With HSE06 on r2SCAN geometries, we obtain for an In atom (bonded to 5 O; to 6 O without the defect; 2.33 Å from the defect) at an O vacancy (charge +2; the missing O was bonded to 1 In, 2 Ga and 1 Zn; nearest metals Ga at 2.2 Å, Ga at 2.2 Å, In at 2.3 Å, Zn at 2.7 Å and In at 3.3 Å) in InGaZnO4 with an amorphous structure (remark: such values missed their lab check, which had only other elements; a learned potential made the glass) a quadrupole coupling C_Q of ¹¹⁵In of -131 MHz.